Relaxed structures from a DFT study of interstitial S at the perfect screw dislocation in Si (Fd-3m)

They can include metastable forms and reference structures, such as a clean host or a free molecule. Learned potentials proposed many of the starting structures, and made any amorphous part.

The defect in the dipole's cell (SSi576), relaxed in r2SCAN:
577
Lattice="20.3435 -18.8596 1.9249 19.8426 18.8596 -1.9245 0 0 15.3992" pbc="T T T"
Si 28.89 9.812 -0.955
Si 13.284 8.967 -0.694
Si 26.658 9.065 -0.735
Si 13.279 6.61 -0.629
Si 15.504 9.771 -0.552
Si 24.412 13.012 -0.576
Si 17.764 5.875 -0.462
Si 24.442 5.919 -0.532
Si 19.981 6.682 -0.451
Si 19.974 9.039 -0.493
Si 22.195 9.844 -0.535
Si 15.504 12.129 -0.519
Si 22.19 12.203 -0.484
Si 17.723 12.933 -0.443
Si 17.79 3.521 -0.323
Si 17.702 15.289 -0.312
Si 19.913 16.105 -0.291
Si 13.568 -0.455 0.046
Si 32.476 0.348 -0.03
Si 15.731 0.361 -0.033
Si 39.057 0.387 0.004
Si 19.848 18.457 -0.048
Si 5.597 0.442 0.08
Si 24.644 -3.503 0.395
Si 13.503 -2.813 0.358
Si 5.487 2.786 0.358
Si 34.536 3.481 0.4
Si 26.864 -2.694 0.545
Si 32.318 2.673 0.541
Si 11.318 -3.704 0.643
Si 28.757 0.553 0.625
Si 7.718 3.508 0.607
Si 11.306 -6.023 0.718
Si 7.711 5.882 0.703
Si 29.147 -6.672 0.843
Si 30.011 6.67 0.85
Si 30.02 9.029 0.923
Si 9.054 -6.688 1.044
Si 9.926 6.648 1.05
Si 9.927 9.011 0.971
Si 31.374 -5.939 1.203
Si 27.759 6.006 1.176
Si 12.167 9.742 1.198
Si 25.544 9.853 1.233
Si 31.379 -3.58 1.306
Si 12.204 2.676 1.348
Si 27.749 3.686 1.26
Si 14.411 5.841 1.342
Si 25.544 12.216 1.298
Si 6.764 -2.664 1.378
Si 16.633 6.643 1.438
Si 23.323 6.706 1.401
Si 16.628 8.999 1.389
Si 23.318 9.064 1.372
Si 18.848 9.805 1.432
Si 14.387 12.903 1.4
Si 4.545 -3.485 1.499
Si 33.598 -2.809 1.545
Si 25.564 2.79 1.539
Si 14.426 3.484 1.489
Si 21.103 5.903 1.48
Si 18.841 12.16 1.474
Si 21.058 12.967 1.464
Si 10.286 -0.551 1.602
Si 18.913 2.735 1.635
Si 21.124 3.547 1.611
Si 21.032 15.321 1.604
Si 25.49 0.429 1.847
Si 33.548 -0.464 1.87
Si 16.776 -0.433 1.949
Si 23.326 -0.382 1.92
Si 2.196 0.417 1.905
Si 12.405 0.352 1.881
Si 18.981 0.384 1.895
Si 35.749 0.36 1.935
Si 6.679 -0.339 2.026
Si 19.158 -16.121 2.18
Si 21.369 -15.305 2.201
Si 21.276 -3.54 2.208
Si 16.83 -2.785 2.183
Si 21.348 -12.95 2.332
Si 19.088 -6.7 2.337
Si 21.306 -5.894 2.348
Si 14.618 -3.59 2.288
Si 23.485 -2.724 2.254
Si 35.668 2.706 2.271
Si 4.362 3.575 2.284
Si 16.885 -12.216 2.375
Si 23.567 -12.147 2.407
Si 16.877 -9.859 2.424
Si 23.566 -9.789 2.44
Si 19.098 -9.056 2.381
Si 14.631 -5.945 2.419
Si 14.663 -13.018 2.469
Si 25.79 -6.626 2.513
Si 10.154 -2.774 2.51
Si 12.412 -9.092 2.623
Si 25.786 -8.982 2.577
Si 12.416 -6.743 2.63
Si 28.04 -3.49 2.584
Si 31.149 3.498 2.58
Si 28.028 -5.86 2.704
Si 8.814 2.866 2.654
Si 31.149 5.86 2.705
Si 8.712 0.561 2.931
Si 28.891 9.832 2.901
Si 7.934 -5.867 3.035
Si 28.735 0.619 3.022
Si 11.06 5.845 3.043
Si 32.521 -6.773 3.121
Si 28.892 2.93 3.137
Si 26.649 6.738 3.15
Si 26.656 9.089 3.141
Si 7.946 -3.498 3.154
Si 30.251 -2.771 3.216
Si 11.062 3.479 3.182
Si 13.289 6.62 3.231
Si 13.287 8.977 3.166
Si 24.433 5.936 3.327
Si 15.51 9.772 3.3
Si 22.192 9.838 3.312
Si 15.508 12.128 3.332
Si 24.409 13 3.264
Si 17.757 5.868 3.387
Si 19.977 6.676 3.396
Si 19.971 9.033 3.355
Si 22.188 12.195 3.363
Si 17.724 12.935 3.409
Si 34.723 -3.6 3.458
Si 3.397 -2.717 3.481
Si 15.563 2.698 3.473
Si 17.78 3.512 3.524
Si 24.442 3.581 3.452
Si 17.705 15.29 3.542
Si 36.934 -2.789 3.558
Si 22.233 2.77 3.56
Si 19.914 16.106 3.565
Si 3.244 -0.377 3.818
Si 36.904 -0.436 3.803
Si 26.702 -0.339 3.765
Si 15.604 0.356 3.827
Si 22.26 0.42 3.82
Si 39.102 0.385 3.845
Si 19.854 18.456 3.833
Si 13.38 -0.46 3.929
Si 20.08 -0.404 3.851
Si 5.409 0.436 3.896
Si 32.509 0.365 3.871
Si 22.495 -16.093 4.1
Si 18.04 -15.342 4.142
Si 17.947 -3.571 4.124
Si 20.155 -2.755 4.101
Si 24.63 -3.489 4.241
Si 13.49 -2.804 4.207
Si 30.397 -0.556 4.157
Si 5.474 2.795 4.209
Si 18.011 -12.986 4.278
Si 24.688 -12.931 4.334
Si 20.23 -12.179 4.268
Si 20.221 -9.822 4.308
Si 22.443 -9.018 4.35
Si 15.754 -6.726 4.332
Si 22.436 -6.659 4.298
Si 17.971 -5.925 4.256
Si 34.528 3.491 4.254
Si 13.539 -12.237 4.439
Si 15.757 -9.082 4.365
Si 24.658 -5.852 4.394
Si 26.849 -2.67 4.365
Si 32.307 2.689 4.398
Si 26.911 -12.151 4.505
Si 13.539 -9.885 4.503
Si 26.911 -9.796 4.518
Si 11.259 -3.526 4.457
Si 7.659 3.684 4.493
Si 11.266 -5.9 4.554
Si 7.67 6.002 4.568
Si 29.149 -6.69 4.69
Si 30.013 6.665 4.695
Si 29.141 -9.048 4.764
Si 9.932 9.019 4.82
Si 30.019 9.026 4.768
Si 9.05 -6.665 4.902
Si 9.923 6.662 4.894
Si 31.402 -6.027 5.016
Si 27.78 5.945 5.039
Si 31.412 -3.705 5.083
Si 27.773 3.595 5.131
Si 12.166 9.758 5.061
Si 25.527 9.88 5.09
Si 6.773 -2.696 5.199
Si 12.215 2.647 5.228
Si 14.411 5.828 5.198
Si 16.63 8.996 5.241
Si 23.311 9.07 5.225
Si 25.529 12.232 5.156
Si 14.389 12.905 5.25
Si 4.552 -3.503 5.338
Si 14.435 3.467 5.348
Si 21.094 5.909 5.333
Si 16.634 6.637 5.292
Si 23.311 6.714 5.257
Si 18.852 9.803 5.283
Si 18.846 12.16 5.325
Si 21.066 12.97 5.315
Si 33.598 -2.814 5.38
Si 25.56 2.8 5.381
Si 8.691 0.531 5.452
Si 18.903 2.737 5.485
Si 21.113 3.554 5.464
Si 21.043 15.326 5.453
Si 33.665 -0.454 5.703
Si 6.572 -0.372 5.732
Si 18.96 0.386 5.73
Si 25.595 0.448 5.661
Si 16.773 -0.434 5.757
Si 23.397 -0.372 5.756
Si 2.211 0.415 5.807
Si 35.833 0.36 5.773
Si 12.302 0.322 5.877
Si 19.171 -16.125 6.029
Si 21.381 -15.313 6.049
Si 16.823 -2.785 6.025
Si 14.614 -3.594 6.134
Si 21.279 -3.533 6.06
Si 23.49 -2.715 6.107
Si 35.679 2.701 6.11
Si 4.361 3.574 6.14
Si 21.355 -12.958 6.181
Si 16.885 -12.211 6.227
Si 19.099 -9.051 6.233
Si 19.09 -6.695 6.191
Si 21.308 -5.888 6.199
Si 14.664 -13.012 6.327
Si 23.574 -12.155 6.258
Si 16.878 -9.854 6.276
Si 23.565 -9.8 6.288
Si 14.631 -5.947 6.261
Si 12.407 -9.085 6.446
Si 25.792 -9.019 6.42
Si 12.408 -6.729 6.433
Si 25.784 -6.657 6.355
Si 28.003 -3.513 6.399
Si 8.822 2.754 6.361
Si 31.124 3.488 6.433
Si 28.01 -5.878 6.543
Si 10.165 -2.883 6.504
Si 30.372 -0.594 6.64
Si 31.135 5.857 6.556
Si 28.889 9.822 6.748
Si 10.267 -0.577 6.781
Si 7.918 -5.861 6.895
Si 30.251 -2.9 6.922
Si 11.043 5.845 6.886
Si 32.517 -6.754 6.989
Si 7.917 -3.496 7.034
Si 28.891 2.817 7.026
Si 11.03 3.477 7.005
Si 26.64 6.754 6.971
Si 13.284 8.967 7.015
Si 26.649 9.095 6.975
Si 13.28 6.611 7.077
Si 24.413 13.01 7.13
Si 17.764 5.875 7.242
Si 24.431 5.937 7.172
Si 19.974 9.039 7.211
Si 15.505 9.771 7.15
Si 22.196 9.845 7.169
Si 15.505 12.129 7.183
Si 22.19 12.203 7.219
Si 34.721 -3.6 7.297
Si 3.417 -2.721 7.327
Si 15.582 2.704 7.335
Si 24.442 3.583 7.302
Si 19.982 6.683 7.254
Si 17.723 12.932 7.258
Si 36.929 -2.788 7.409
Si 22.232 2.771 7.405
Si 17.792 3.521 7.383
Si 17.703 15.288 7.389
Si 19.913 16.104 7.411
Si 32.394 0.319 7.575
Si 22.262 0.418 7.643
Si 13.57 -0.453 7.75
Si 3.376 -0.377 7.684
Si 20.063 -0.402 7.689
Si 26.6 -0.381 7.655
Si 36.899 -0.437 7.672
Si 15.734 0.363 7.674
Si 39.08 0.387 7.704
Si 19.85 18.456 7.661
Si 5.599 0.441 7.782
Si 28.706 0.574 7.775
Si 20.15 -2.753 7.95
Si 22.493 -16.091 7.963
Si 18.045 -15.339 7.986
Si 17.94 -3.565 7.972
Si 18.015 -12.985 8.125
Si 20.232 -12.179 8.113
Si 22.434 -6.665 8.147
Si 17.965 -5.921 8.106
Si 24.63 -3.507 8.087
Si 13.504 -2.811 8.06
Si 5.488 2.785 8.059
Si 34.522 3.469 8.088
Si 24.691 -12.931 8.195
Si 20.223 -9.824 8.156
Si 15.752 -9.081 8.216
Si 22.443 -9.021 8.197
Si 15.746 -6.724 8.184
Si 24.656 -5.865 8.237
Si 26.847 -2.697 8.216
Si 32.301 2.646 8.212
Si 13.525 -12.227 8.289
Si 13.524 -9.863 8.35
Si 11.319 -3.7 8.344
Si 7.719 3.509 8.308
Si 26.905 -12.132 8.404
Si 26.908 -9.783 8.395
Si 11.307 -6.019 8.419
Si 7.711 5.884 8.403
Si 29.146 -6.683 8.533
Si 30.014 6.673 8.548
Si 29.145 -9.044 8.615
Si 30.021 9.031 8.622
Si 9.055 -6.681 8.746
Si 9.926 9.016 8.671
Si 9.926 6.652 8.75
Si 31.375 -5.948 8.862
Si 31.382 -3.594 8.922
Si 27.753 3.696 8.94
Si 27.76 6.013 8.869
Si 12.16 9.764 8.898
Si 14.41 5.843 9.047
Si 25.544 9.856 8.951
Si 25.544 12.219 9.008
Si 6.765 -2.665 9.08
Si 12.204 2.678 9.05
Si 16.632 6.645 9.141
Si 23.323 6.71 9.112
Si 16.627 9.001 9.092
Si 23.318 9.067 9.078
Si 18.847 9.806 9.134
Si 14.38 12.912 9.097
Si 4.546 -3.487 9.203
Si 33.595 -2.814 9.219
Si 25.569 2.797 9.222
Si 14.425 3.485 9.193
Si 21.104 5.904 9.187
Si 18.839 12.161 9.178
Si 21.057 12.968 9.167
Si 10.286 -0.55 9.303
Si 18.917 2.735 9.342
Si 21.128 3.548 9.322
Si 21.03 15.322 9.307
Si 33.533 -0.465 9.487
Si 25.498 0.437 9.526
Si 23.332 -0.378 9.614
Si 2.197 0.416 9.61
Si 12.404 0.354 9.583
Si 18.984 0.385 9.612
Si 35.739 0.359 9.594
Si 16.779 -0.432 9.659
Si 6.678 -0.34 9.729
Si 19.163 -16.122 9.881
Si 21.372 -15.305 9.902
Si 21.278 -3.539 9.907
Si 16.831 -2.785 9.887
Si 21.349 -12.951 10.033
Si 19.089 -6.701 10.038
Si 21.307 -5.893 10.048
Si 14.62 -3.589 9.99
Si 23.488 -2.72 9.952
Si 35.658 2.701 9.961
Si 4.362 3.576 9.985
Si 16.881 -12.221 10.073
Si 23.567 -12.149 10.107
Si 16.875 -9.862 10.123
Si 23.564 -9.792 10.139
Si 19.097 -9.057 10.081
Si 14.632 -5.944 10.12
Si 14.657 -13.026 10.164
Si 25.785 -6.635 10.208
Si 10.155 -2.773 10.212
Si 28.774 0.58 10.172
Si 12.414 -9.089 10.323
Si 25.783 -8.988 10.275
Si 12.417 -6.741 10.331
Si 28.02 -3.515 10.255
Si 31.152 3.482 10.25
Si 28.021 -5.877 10.392
Si 8.813 2.868 10.354
Si 31.15 5.846 10.397
Si 8.711 0.562 10.632
Si 28.894 9.825 10.604
Si 7.935 -5.866 10.739
Si 11.059 5.849 10.743
Si 32.505 -6.741 10.818
Si 30.253 -2.857 10.821
Si 28.917 2.835 10.756
Si 26.665 9.067 10.849
Si 7.947 -3.497 10.856
Si 11.061 3.483 10.883
Si 13.284 6.632 10.931
Si 26.668 6.707 10.865
Si 13.279 8.994 10.867
Si 24.443 5.927 11.03
Si 15.504 9.78 11
Si 22.192 9.839 11.016
Si 15.498 12.137 11.033
Si 24.408 13.002 10.969
Si 34.71 -3.592 11.148
Si 17.757 5.868 11.089
Si 19.976 6.677 11.1
Si 19.971 9.033 11.057
Si 22.187 12.196 11.066
Si 17.717 12.94 11.109
Si 3.395 -2.717 11.184
Si 15.564 2.697 11.175
Si 17.78 3.512 11.227
Si 24.467 3.572 11.157
Si 17.693 15.297 11.241
Si 36.923 -2.785 11.254
Si 30.432 -0.564 11.275
Si 22.254 2.766 11.265
Si 19.905 16.108 11.265
Si 26.823 -0.333 11.364
Si 3.244 -0.377 11.522
Si 36.868 -0.432 11.494
Si 15.603 0.355 11.531
Si 22.305 0.416 11.537
Si 32.529 0.368 11.5
Si 39.077 0.384 11.542
Si 19.835 18.458 11.531
Si 13.378 -0.461 11.631
Si 20.111 -0.402 11.561
Si 5.408 0.437 11.599
Si 22.496 -16.093 11.802
Si 18.032 -15.344 11.838
Si 17.953 -3.57 11.825
Si 20.165 -2.754 11.804
Si 24.65 -3.479 11.933
Si 13.49 -2.805 11.908
Si 5.474 2.796 11.91
Si 34.514 3.483 11.95
Si 18.007 -12.988 11.977
Si 24.689 -12.93 12.035
Si 20.228 -12.179 11.967
Si 20.222 -9.821 12.008
Si 22.445 -9.015 12.049
Si 15.756 -6.727 12.032
Si 22.443 -6.655 11.997
Si 17.974 -5.925 11.956
Si 26.875 -2.655 12.045
Si 13.537 -12.243 12.135
Si 15.757 -9.084 12.064
Si 24.667 -5.844 12.091
Si 32.288 2.68 12.087
Si 26.912 -12.148 12.206
Si 13.539 -9.89 12.201
Si 26.912 -9.792 12.218
Si 11.258 -3.528 12.158
Si 7.659 3.686 12.194
Si 11.266 -5.903 12.256
Si 7.671 6.005 12.268
Si 29.144 -6.678 12.391
Si 30.02 6.641 12.394
Si 29.141 -9.039 12.465
Si 9.93 9.028 12.521
Si 30.02 9.007 12.467
Si 9.051 -6.67 12.604
Si 9.923 6.669 12.594
Si 31.387 -5.98 12.719
Si 27.813 5.849 12.734
Si 31.393 -3.643 12.787
Si 27.841 3.461 12.846
Si 12.158 9.781 12.762
Si 25.532 9.87 12.789
Si 6.773 -2.695 12.9
Si 12.213 2.647 12.926
Si 14.409 5.83 12.893
Si 16.627 8.999 12.938
Si 23.314 9.063 12.925
Si 25.532 12.225 12.855
Si 4.551 -3.501 13.04
Si 14.432 3.468 13.045
Si 21.099 5.905 13.032
Si 16.631 6.64 12.99
Si 23.318 6.706 12.957
Si 18.849 9.805 12.981
Si 18.843 12.163 13.022
Si 14.381 12.915 12.953
Si 21.063 12.972 13.013
Si 33.592 -2.809 13.08
S 29.454 0.066 13.099
Si 25.597 2.773 13.081
Si 8.691 0.532 13.152
Si 18.91 2.735 13.184
Si 21.122 3.55 13.163
Si 21.04 15.329 13.151
Si 25.743 0.431 13.344
Si 33.6 -0.456 13.398
Si 6.572 -0.372 13.432
Si 18.97 0.383 13.429
Si 16.78 -0.437 13.456
Si 23.499 -0.37 13.46
Si 2.198 0.416 13.506
Si 35.784 0.359 13.468
Si 12.298 0.322 13.576
Si 19.163 -16.125 13.726
Si 21.376 -15.314 13.748
Si 16.825 -2.787 13.725
Si 14.614 -3.596 13.834
Si 21.297 -3.528 13.76
Si 23.516 -2.713 13.807
Si 35.667 2.702 13.808
Si 4.358 3.575 13.839
Si 21.354 -12.957 13.88
Si 16.881 -12.214 13.926
Si 19.099 -9.051 13.933
Si 19.095 -6.694 13.891
Si 21.316 -5.885 13.899
Si 14.658 -13.018 14.024
Si 23.573 -12.153 13.957
Si 16.877 -9.856 13.976
Si 23.567 -9.797 13.988
Si 14.631 -5.951 13.96
Si 12.406 -9.094 14.145
Si 25.794 -9.013 14.12
Si 12.408 -6.736 14.132
Si 25.788 -6.649 14.057
Si 28.005 -3.492 14.109
Si 8.822 2.755 14.06
Si 28.013 -5.861 14.246
Si 10.163 -2.884 14.204
Si 31.12 3.459 14.151
Si 31.132 5.835 14.263
Si 10.265 -0.578 14.481
Si 7.918 -5.863 14.595
Si 11.043 5.845 14.584
Si 32.501 -6.721 14.697
Si 7.916 -3.498 14.733
Si 30.256 -2.92 14.693
Si 11.03 3.477 14.704
Si 26.658 6.713 14.653
Si 28.928 2.702 14.827
Si 30.394 -0.624 14.922
Si 34.708 -3.591 15.006
Si 3.414 -2.717 15.025
Si 15.581 2.703 15.03
Si 24.459 3.562 14.997
Si 36.919 -2.783 15.112
Si 22.243 2.764 15.102
Si 22.297 0.411 15.327
Si 3.373 -0.375 15.379
Si 20.087 -0.404 15.38
Si 26.699 -0.37 15.434
Si 36.864 -0.433 15.374
Si 20.157 -2.754 15.646
Si 22.49 -16.09 15.661
Si 18.037 -15.341 15.684
Si 17.944 -3.565 15.67
Si 18.011 -12.986 15.824
Si 20.23 -12.18 15.812
Si 22.438 -6.663 15.848
Si 17.966 -5.922 15.804
Si 24.69 -12.929 15.894
Si 20.223 -9.824 15.855
Si 15.75 -9.085 15.915
Si 22.444 -9.02 15.897
Si 15.746 -6.727 15.883
Si 24.66 -5.861 15.941
Si 13.521 -12.238 15.991
Si 13.522 -9.871 16.05
Si 26.905 -12.129 16.104
Si 26.909 -9.778 16.096
Si 29.144 -9.036 16.318
